First-principles data

r2SCAN+U run on Mn2FeSbO6 [P21/c] finished: bulk modulus K = 186 GPa
DFT (r2SCAN) run on Sr2PdCu [P21/m] finished: DOS(EF) = 0.45 per eV per atom
r2SCAN+U run on Li₂CuFeO₄ [P2/m] finished: electron effective mass me* along the a direction = 0.92 m₀, me*[010] = 1.2 m₀, me* (⊥ ab) = 30 m₀
DFT (r2SCAN) run on MgPt2In3 [Pmc21] finished: unscreened intraband plasma energy = 4.09 eV, minimum principal-axis bare plasma energy ħω_p,min = 3.03 eV, lowest plasmon energy = 12.28 eV, quasi-static Q_LSPR (−ε1/ε2) at 633 nm = 0.37, solar-weighted absorptance of an optically thick sample = 33 %, light transmittance τv of a 10 nm layer = 23 %
DFT (r2SCAN) run on MnRuRhAl [F4̄3m] finished: real dielectric function ε1(633 nm) = 0.80, imaginary part of the relative permittivity at 633 nm = 24
DFT (r2SCAN) run on Sr₂Pd₆GaAs [R3̄m] finished: solar-weighted absorptance of an optically thick sample = 46 %, light transmittance τv of a 10 nm layer = 29 %, width of the hyperbolic region = 0.00 eV, mean imaginary part of the interband dielectric function from 800 to 2500 nm = 36
r2SCAN+U run on Ba2CrO3F [P4/nmm] finished: effective mass of electrons = 12.00 m₀
DFT (r2SCAN) run on CrPtZn₂ [Fm3̄m] finished: closest Cr–Zn contact distance = 2.64 angstrom, closest Pt–Zn contact distance = 2.64 angstrom
DFT (r2SCAN) run on Y₂Co₂In [Cmmm] finished: modulus of rigidity = 41.0 GPa, elastic modulus (E) = 104 GPa, Poisson's ratio (μ) = 0.27, crystal density = 6.48 g/cm³, modulus of hydrostatic compression = 75.4 GPa, AU = 0.29
DFT (r2SCAN) run on Li₇Pb₂ [P3̄m1] finished: C_abs/V of a small sphere in water (400–700 nm) = 18 μm²/μm³, C_abs/V of a small sphere in water (700–1350 nm) = 7.0 μm²/μm³
DFT (r2SCAN) run on Fe₂SbSe₃ [Pm], 121Sb Mössbauer spectrum finished: Sb Mössbauer shift δ (w.r.t. InSb) = -2.49 mm/s, eQV_zz(Sb) = -9.93 mm/s, EFG Vzz (Sb) = 22.7 ×10²¹ V/m², EFG asymmetry parameter η at the Sb site = 0.62
r2SCAN+rVV10 run on P₄N₄Cl₈ [P4₂/n] finished: B/G = 1.34, longitudinal sound velocity = 3.24 km s⁻¹, transverse sound velocity = 1.98 km s⁻¹, mean sound speed = 2.19 km s⁻¹, Debye temperature TD = 237 K, minimum lattice contribution to the thermal conductivity = 0.53 W m⁻¹ K⁻¹
hybrid DFT (HSE06) run on RbCeBr5 [C2/c] finished: computed minimum direct band gap = 2.32 eV, computed band gap including spin-orbit coupling = 2.14 eV, computed minimum vertical band gap in the presence of SOC = 2.16 eV
DFT (r2SCAN) run on Sc6PdAl3 [P21/m] finished: m(Pd) = 0.06 Bohr magnetons
DFT (r2SCAN) run on Co₂RuZnN [P4/mmm] finished: E_f = 0.0 eV atom⁻¹
DFT (r2SCAN) run on Ca₂Rh₂Si [C2/c] finished: unscreened intraband plasma energy = 2.81 eV, minimum principal-axis bare plasma energy ħω_p,min = 1.72 eV, lowest plasmon energy = 11.40 eV, solar-weighted absorptance of an optically thick sample = 47 %, light transmittance τv of a 10 nm layer = 28 %, width of the hyperbolic region = 0.00 eV
DFT (r2SCAN) run on ScNb [P2₁/m] finished: mean atoms-in-molecules (AIM) charge on Sc = 1.22 e, mean atoms-in-molecules (AIM) charge on Nb = -1.22 e
hybrid DFT (HSE06) run on KFeMo₂O₈ [C2/c] finished: computed minimum direct band gap = 3.91 eV
r2SCAN+rVV10 run on CdAlSbS [R3m] finished: electron density-of-states effective mass = 0.17 m₀, Nc at 300 K = 1.8e+18 cm⁻³, gap to the next-higher conduction band = 1.94 eV, hole effective mass = 0.44 m₀, mdh* = 1.0 m₀, effective density of states in the valence band at 300 K = 2.7e+19 cm⁻³
r2SCAN+U shifted to the HSE06 gap run on LiCr₂F₆ [Pc] finished: 589 nm refractive index for polarization 18° off the c-axis = 1.66, refractive index along the b axis at 589 nm = 1.74, refractive index at 589 nm in a direction 42° from the a axis = 1.79
DFT (r2SCAN) run on Hf₆CuSb₂ [P6̄2m] finished: mean atoms-in-molecules (AIM) charge on Hf = 0.95 e, mean atoms-in-molecules (AIM) charge on Cu = -1.97 e, mean atoms-in-molecules (AIM) charge on Sb = -1.85 e
hybrid DFT (HSE06) run on CsY₂Ag₃S₅ [Cmcm] finished: computed minimum direct band gap = 2.59 eV, computed band gap including spin-orbit coupling = 2.59 eV
DFT (r2SCAN) run on La₂InSn₈ [P4/mmm] finished: width of the hyperbolic region = 0.00 eV, mean imaginary part of the interband dielectric function from 800 to 2500 nm = 66
DFT (r2SCAN) run on Tb₃Se₄ [I4̄3d] finished: unscreened intraband plasma energy = 2.55 eV, lowest plasmon energy = 17.93 eV, solar-weighted absorptance of an optically thick sample = 70 %, light transmittance τv of a 10 nm layer = 73 %, mean imaginary part of the interband dielectric function from 800 to 2500 nm = 5.8
hybrid DFT (HSE06) run on NiVO₄ [Imma] finished: computed minimum direct band gap = 2.07 eV
DFT (r2SCAN) run on YNb₆Sn₆ [Immm] finished: mean imaginary part of the interband dielectric function from 800 to 2500 nm = 42
r2SCAN+rVV10 run on W₂NCl₉ [P2₁/c] finished: V/N = 25 A^3/atom
r2SCAN shifted to the HSE06 gap run on Ca₃Al₃N₅ [P1̄] finished: static refractive index n(0) = 2.13, high-frequency dielectric constant ε∞ = 4.55, RI at 589 nm = 2.20, Δn (long-wavelength limit) = 0.033, refractive-index anisotropy at 589 nm = 0.041, Abbe's number = 22
r2SCAN+U+rVV10 run on Rb₃TlCr₂Br₉ [P3̄m1] finished: V/N = 33 A^3/atom
DFT (r2SCAN) run on Ca₆Pd₅Pt [Cmmm] finished: ε2 at 3 eV excluding the intraband (Drude) term = 5.4, ε2 at 5 eV excluding the intraband (Drude) term = 3.4
r2SCAN+U run on PbCuO₂Cl [Cmcm] finished: average Bader volume of Pb = 21.7 Å3, average Bader volume of Cu = 11.1 Å3, average Bader volume of O = 13.2 Å3, average Bader volume of Cl = 29.9 Å3
DFT (r2SCAN) run on Sc₂Pd₄Au₃ [C2/m] finished: ρλ figure of merit along the worst transport axis = 22.4 ×10⁻¹⁶ Ω m²